First-principles data

[transition-state theory on r2SCAN+rVV10] pristine Ru(0001), reaction Hf(OtBu)4 → C16H35HfO4* + H* (by C-H scission; Hf(OtBu)4 = tetrakis(tert-butoxo)hafnium) at a full inhibitor layer of (dimethylamino)trimethylsilane (bound by SiMe3(NMe2) → SiC5H14N* + ½ H2; 1.9 per nm²), 1.57 nm² cell, gas at 10 Pa (remark: not checked against measurements; an unconfirmed saddle; the inhibitors move aside, over an unknown barrier; with estimated vibrations): Arrhenius activation energy of the reaction from the adsorbed state (250 °C) = 1.03 eV, log10 of the rate constant of the reaction from the adsorbed state in s⁻¹ (250 °C) = 1.4
[r2SCAN+rVV10] a-SiO₂ (4.1 OH/nm²), tris(tert-butoxy)(hydroxy)silane adsorbed on a full inhibitor layer of (dimethylamino)trimethylsilane (bound by SiMe3(NMe2) + H* → SiC3H9* + C2H7N; 2.8 per nm²), 1.45 nm² cell (remark: not checked against measurements; one patch of a glass that a learned potential made; the slab has a lower form): molecular adsorption energy (negative if bound) = -0.74 eV
[transition-state theory on optB88-vdW//r2SCAN+rVV10] clean TiN(100), MoCl5 adsorbed on a full inhibitor layer of methanesulfonic acid (bound by MeSO3H → CH3SO3* + ½ H2; 5.6 per nm²), less one molecule per cell,, 1.78 nm² cell, gas at 10 Pa (remark: not checked against measurements; each molecule is taken to wait as the bound ion; the adsorbed precursor is ionized, so this holds only at about one per cell; with estimated vibrations): log10 of the equilibrium fractional coverage by the intact molecule, ignoring reactions (400 °C) = -3.1
[optB88-vdW//r2SCAN+rVV10] pristine Cu(111), reaction [C3H2N2]H* + Ru(EtCp)2 → [C3H2N2]Ru(EtCp)* + EtCpH (Ru(EtCp)2 = bis(ethylcyclopentadienyl)ruthenium) at a full inhibitor layer of imidazole (bound by imidazole → C3H3N2* + ½ H2; 6.1 per nm²), less one molecule per cell,, 1.48 nm² cell (remark: not checked against measurements; a higher saddle may lie on the way; a spectator ligand has slipped on or left its metal; an unconfirmed saddle): transition-state energy (relative to the separated reactants) = 2.84 eV, activation barrier (from the adsorbed state) = 3.71 eV
[transition-state theory on optB88-vdW//r2SCAN+rVV10] pristine Co(0001), reaction CoCp2 → C10H9Co* + H* (by C-H scission; CoCp2 = bis(cyclopentadienyl)cobalt) at a full inhibitor layer of butanethiol (bound by BuSH → C4H9S* + ½ H2; 6.1 per nm²), less one molecule per cell,, 1.47 nm² cell, gas at 10 Pa (remark: not checked against measurements; a higher saddle may lie on the way; an unconfirmed saddle; with estimated vibrations): log10 of the reverse rate constant in s⁻¹ (250 °C) = 7.6, log10 of the reaction probability per collision (250 °C) = -13.1
[transition-state theory on rev-vdW-DF2//r2SCAN+rVV10] a-HfO₂ (6.7 OH/nm²), reaction O-H* + GaCl3 → O-GaCl2* + HCl, 1.19 nm² cell, gas at 10 Pa (remark: this method missed its lab check on sticking probabilities; a lower path may exist; an upper limit; one patch of a glass that a learned potential made; the products lie above the transition state; the saddle covers only an earlier part of the step; with estimated vibrations): log10 of the reaction probability per collision (250 °C) = 0.0
[transition-state theory on optB88-vdW//r2SCAN+rVV10] bare W(110), reaction Ta(NMe2)5 → Ta(NMe2)4* + NMe2* (Ta(NMe2)5 = pentakis(dimethylamido)tantalum) at a full inhibitor layer of aniline (bound by aniline → C6H6N* + ½ H2; 2.7 per nm²), less one molecule per cell,, 1.48 nm² cell, gas at 10 Pa (remark: not checked against measurements; with estimated vibrations): log10 of the rate constant of the reaction from the adsorbed state in s⁻¹ (250 °C) = -8.2
[ωB97M-V//r2SCAN+rVV10] amorphous Al2O3 with 7.2 OH per nm², reaction GaCl3 → GaCl2* + Cl* at a full inhibitor layer of aniline (bound by aniline + OH* → C6H6N* + H2O; 4.5 per nm²), 1.11 nm² cell (remark: not checked against measurements; in the adsorbed product the ligand only bridges to the surface; one patch of a glass that a learned potential made; the slab has a lower form): reaction energy (from the separated reactants to the adsorbed products) = -0.32 eV